LaCoGe (P4/nmm, #129), ferromagnetic order by vdW-DF-cx => total magnetic moment per atom 0.1 μB/atom